Calculated properties

HSE06 hybrid DFT run on MgCd3S3Se [Cm], (010) surface, 10.3 Å film finished: ionization potential (IP) = 6.59 eV
HSE06 hybrid DFT run on CsIO3(110) [Pmn2_1, no. 31], 15.0 Å film finished: ionization potential (IP) = 6.56 eV
HSE06 hybrid DFT run on NbLaNaKO5(100) [P4/nmm, no. 129], 11.5 Å film finished: ionization potential (IP) = 5.04 eV
GGA-PBEsol run on InAgSe2(100) [Pna2_1, no. 33], 7.3 Å film finished: ionization potential (IP) = 5.77 eV
GGA-PBEsol run on WO2Cl2, S replacing Cl (S_Cl) in a sheet, 25% S (remark: doubtful) finished: ionization potential (IP) = 7.09 eV
WC run on SnPbS2(010) [Pmmn, no. 59], 11.7 Å film finished: ionization potential (IP) = 4.27 eV
rVV10 run on ordered HfS0.25Se1.5Te0.25 [Cm, no. 8], 2D sheet, 1 layer finished: ionization potential (IP) = 5.30 eV
GGA-PBEsol run on HgSn2S3(100) [I4/mmm, no. 139], 8.1 Å film finished: ionization potential (IP) = 4.73 eV
GGA-PBEsol run on CuScSe2(11-20) [P3m1, no. 156], 15.5 Å film finished: ionization potential (IP) = 4.81 eV
DFT-LDA run on ordered In0.8Ga0.2As0.4Sb0.6(100) [Imm2, no. 44], 6.7 Å film finished: ionization potential (IP) = 4.79 eV
GGA-PBEsol run on RaO(11-20) [P6_3/mmc, no. 194], 7.8 Å film finished: ionization potential (IP) = 2.13 eV
r2SCAN meta-GGA run on ordered Ba0.5Sr0.5O(11-20) [P-6m2, no. 187], 9.1 Å film finished: ionization potential (IP) = 2.18 eV
rVV10 run on PbCdBr2I2 [C2/m], sheet, 2 layers finished: ionization potential (IP) = 6.53 eV
PBEsol+D3(BJ) run on SnS2 [R-3m, no. 166], 2D sheet, 3 layers finished: ionization potential (IP) = 6.75 eV; vs experiment: SnS2 (P-3m1): ionisation energy = 6.54 eV
PBEsol+D3(BJ) run on K2NiF4-type Ca2SiO4 [I4/mmm], (100) surface, 7.1 Å film finished: ionization potential (IP) = 4.08 eV
DFT-LDA run on BiF2Cl, (001) film, about 14 Å thick (on the ordered crystal's own axes), with H for the outermost F finished: ionization potential (IP) = 5.97 eV
r2SCAN meta-GGA run on HfCs2Cl4Br2(100) [C2/m, no. 12], 12.7 Å film finished: ionization potential (IP) = 6.35 eV
GAM run on ZrS2, 2D sheet finished: ionization potential (IP) = 6.58 eV
HSEsol run on AgAlS2 [R-3m], (11-20) surface, 12.3 Å film finished: ionization potential (IP) = 6.50 eV
DFT-LDA run on ZnCaO2(001) [Pnma, no. 62], 10.7 Å film finished: ionization potential (IP) = 6.34 eV
GGA-PBEsol run on GeO2, (001) film, about 10 Å thick finished: ionization potential (IP) = 7.65 eV
GGA-PBEsol run on HfTeH2(11-20) [R3m, no. 160], 8.9 Å film finished: ionization potential (IP) = 4.64 eV
HSE06 hybrid DFT run on Sn7CdO8 [Pmm2, no. 25], 2D sheet, 1 layer (remark: doubtful) finished: ionization potential (IP) = 5.91 eV
HISS run on WYN3(010) [Pmc2_1, no. 26], 5.9 Å film finished: ionization potential (IP) = 6.35 eV
HSE06 hybrid DFT run on Tl2Se3 [C2/c], (010) surface, 9.4 Å film finished: ionization potential (IP) = 5.00 eV
GGA-PBEsol run on InSc2N3(001) [Cmcm, no. 63], 6.8 Å film finished: ionization potential (IP) = 4.20 eV
HISS run on PdRb2F3Cl(110) [Amm2, no. 38], 5.3 Å film finished: ionization potential (IP) = 6.85 eV
r2SCAN+rVV10 run on InCrO3 [Pnma], (100) surface, 5.4 Å film (remark: not the ground state) finished: ionization potential (IP) = 5.13 eV
DFT-LDA run on ZnB2C8N8 [P-3m1, no. 164], 2D sheet, 1 layer finished: ionization potential (IP) = 9.93 eV
TASK run on ordered Mg0.5Cd0.5S0.25Te0.75(010) [Cm, no. 8], 11.1 Å film finished: ionization potential (IP) = 5.92 eV
mBEEF run on SrO3(100) [Aea2, no. 41], 17.6 Å film finished: ionization potential (IP) = 4.46 eV
r2SCAN meta-GGA run on LaSbO4(001) [I4_1/a, no. 88], 8.7 Å film finished: ionization potential (IP) = 7.41 eV